Within r2SCAN+rVV10, B2H6 adsorbed on bare β-Ga2O3(010) (coverage 0.73 per nm², intact) (remark: the surface is metastable, as it has a lower form; at best metastable, as a reacted form is lower in r2SCAN+rVV10) is found to have a deformation energy of the surface of 0.11 eV, a deformation energy of the adsorbate of 0.06 eV, an interaction energy of the deformed adsorbate and surface of -0.93 eV and a nonlocal dispersion term of the adsorption energy of -0.23 eV.

Within PBEsol (partly with r2SCAN force constants) + T-matrix, Ti replacing B in cubic boron arsenide [F-43m] (neutral charge state, 1 unpaired electron, off-site Ti, resembling a vacancy–interstitial pair) (remark: not checked against measurements; leaves out scattering by the defect's spin or reorientation; rough, as its electronic state depends on the k-points; sensitive to a small gap between the defect's levels) is found to have a resonant phonon-scattering frequency of 2.3 THz.

Within a mean-field microkinetic model on rev-vdW-DF2 (worse than guessing on published processes), thermal Mo ALD on Mo(110) using sequential pulses of CpMo(CO)2(allyl), O2 and NH3 (doses: 10 Pa for 2 s then 100 Pa for 10 s then 100 Pa for 10 s, with 5 s purges) (remark: this model missed its lab check; the precursor already loosens a ligand as it lands; the model has no sink for the precursor's carbon, so any that stays limits growth; saturation is unsure, as dense layers rebuild the surface; rests on which adsorbates are assumed to crowd each other; the precursor may go on decomposing, so the real window may end far lower; the film may be impure) is found to have a lowest temperature of the ALD window (scanned from 50 to 400 °C) of 375 °C.

An O atom (bonded to 2 In, 1 Ga and 1 Zn; 2.50 Å from the defect) at an O vacancy (charge 0; the missing O was bonded to 2 In and 2 Zn; nearest metals In at 1.7 Å, Zn at 2.1 Å, In at 2.2 Å, Zn at 2.6 Å and Ga at 3.2 Å) in amorphous In-Ga-Zn oxide (In:Ga:Zn = 3:1:1) was studied in DFT (r2SCAN) (remark: not checked against measurements; a learned potential made the glass; with the core hole its sign may differ), where its initial-state O 1s binding-energy shift (relative to its element's mean in the defect-free film) equals 0.33 eV and its initial-state O 1s binding-energy shift (relative to the same atom without the defect) equals 0.20 eV.

Within ωB97M-V/SMD//B3LYP-D4, Ge–O scission in GeH3-OH by HCl(aq) (associative mechanism, 3 additional explicit waters, preformed etchant complex at 1 mol/L) (remark: this method missed its lab check; the change with temperature is unreliable) is found to have a Gibbs energy barrier at 80 °C (largest rise from the reactants or any minimum reached first) of 34.5 kJ/mol and a log10 of the Eyring rate per bond in s⁻¹ (80 °C, 1 mol/L of preassociated etchant) of 7.8.

Within B3LYP-D4/C-PCM, the aqueous cleavage of the Si-N bond of Si(NH2)3-N(SiH3)2 (a cluster model of silicon nitride) by H2SO4 (3 further explicit waters, etchant at 1 mol/L, its parts already together, associative path) (remark: this method missed its lab check; probably overstates the barrier, as another protonated group would leave first; ωB97M-V's Si-N barriers are far below those from measured etch rates) is found to have a Gibbs energy rise at 25 °C (between the two points that set ωB97M-V's barrier) of 75.8 kJ/mol.

Within B2GP-PLYP-D3(BJ)//ωB97X-D3(BJ), the gas-phase dissociative electron attachment e⁻ + CHCl=CHCl → CHClCH + Cl⁻ (parent molecule: (Z)-1,2-dichloroethylene) (remark: not checked against measurements) is found to have a thermochemical threshold energy at 0 K of 0.46 eV.

Within transition-state theory on rev-vdW-DF2//r2SCAN+rVV10, MoCl5 adsorbed on bare (110) face of tantalum (1.23 nm² surface unit cell) (remark: this method missed its lab check on desorption; a lower, reacted state exists) is found to have a Arrhenius activation energy of molecular desorption (250 °C) of 7.66 eV, a log10 of the rate constant of molecular desorption in s⁻¹ (150 °C) of -72.3, a log10 of the rate constant of molecular desorption in s⁻¹ (250 °C) of -54.9, a log10 of the rate constant of molecular desorption in s⁻¹ (350 °C) of -43.1 and a log10 of the rate constant of molecular desorption in s⁻¹ (450 °C) of -34.5.

Within DFT (r2SCAN), an interstitial O2 molecule in 4:2:3 amorphous In-Ga-Zn oxide (ratio In:Ga:Zn) (charge -2, as a peroxide ion, with O bonded to Ga at 2.12 Å, In at 2.23 Å, and O bonded to In at 2.13 Å, In at 2.22 Å) (remark: a learned potential made the glass) is found to have a O-O bond length of 1.488 Å, a highest harmonic wavenumber of the defect's atoms, with the host held of 852 cm-1 and a mean Bader charge of that O of -0.72 e.

Within transition-state theory on HSE06-D3(BJ)//r2SCAN+rVV10, (3-aminopropyl)triethoxysilane adsorbed on amorphous Al2O3 with 7.2 OH per 100 Å² of surface (1.11 nm² surface unit cell) (remark: not checked against measurements; crowded by its periodic images; one patch of a glass that a learned potential made; the slab has a lower form) is found to have a Arrhenius activation energy of molecular desorption (250 °C) of 2.20 eV, a log10 of the rate constant of molecular desorption in s⁻¹ (150 °C) of -4.9, a log10 of the rate constant of molecular desorption in s⁻¹ (250 °C) of 0.1, a log10 of the rate constant of molecular desorption in s⁻¹ (350 °C) of 3.5 and a log10 of the rate constant of molecular desorption in s⁻¹ (450 °C) of 5.9.

Within r2SCAN+rVV10//PBE0-D3(BJ), the gas-phase reaction Zr(CH3O)(MeCp)2(CH3) → Zr(cyclo[C(CH2)CHCHCHCH])(MeCp)(CH3) + CH3OH (remark: not checked against measurements) is found to have a reaction enthalpy at 298 K of 228.2 kJ/mol.

The etch step (*O)SiF3 + H2(g) → *OH + SiHF3(g) (H2 breaking the last Si-O back bond; once the site has reacted with 1 HF) on α-quartz SiO2(0001) surface with 9.7 geminal OH groups per nm² (1.44 nm² supercell) was studied in rev-vdW-DF2//r2SCAN+rVV10 (remark: r2SCAN+rVV10 missed its lab check on barriers), where its activation barrier (from the adsorbed state) equals 2.10 eV, its transition-state energy (relative to the separated reactants) equals 2.01 eV and its reverse barrier (from the adsorbed products) equals 1.46 eV.

dissociative electron attachment to gas-phase MoOFCl yielding F⁻ and MoOCl was studied in B2GP-PLYP-D3(BJ)//ωB97X-D3(BJ) (remark: not checked against measurements), where its thermochemical threshold energy at 0 K equals 2.27 eV.

An O atom (bonded to 2 In and 1 Ga; 2.83 Å from the defect) at an O vacancy (charge 0; the missing O was bonded to 3 Ga; nearest metals Ga at 1.5 Å, Ga at 1.6 Å, Ga at 2.2 Å, Ga at 3.5 Å and Ga at 3.9 Å) in amorphous In-Ga oxide (In:Ga = 1:5) was studied in LAK on r2SCAN geometries (remark: such values missed their lab check; a learned potential made the glass), where its quadrupole coupling C_Q of ¹⁷O equals 5.33 MHz.

the reaction Mo(CH3NCH2)(N(CH3)2)* → Mo(N(CH3)2)* + CH3NCH2* on Si-terminated hexagonal MoSi2(10-11) was studied in harmonic transition-state theory on optB88-vdW//rev-vdW-DF2 (remark: the same calculation in rev-vdW-DF2 missed its lab check on barriers; only an estimate, as no saddle converged), where its log10 of the forward rate constant in s⁻¹ (200 °C) equals 11.2, its log10 of the forward rate constant in s⁻¹ (300 °C) equals 11.4, its log10 of the forward rate constant in s⁻¹ (400 °C) equals 11.5 and its log10 of the backward rate constant in s⁻¹ (300 °C, per site at unit coverages) equals 8.3.

The reaction 1/2 Cl2(g) → Cl(surface) on Cl/NiSi(010) (coverage 3.5 atoms nm⁻², clean starting surface, Pnma cell with b shortest) (surface unit cell of 1.13 nm²) was studied in r2SCAN+rVV10 (remark: not checked against measurements; the starting surface has a lower form), where its mean reaction energy (from zero up to this coverage) equals -2.48 eV and its mean reaction energy (from 0.9 per nm² up to this coverage) equals -2.45 eV.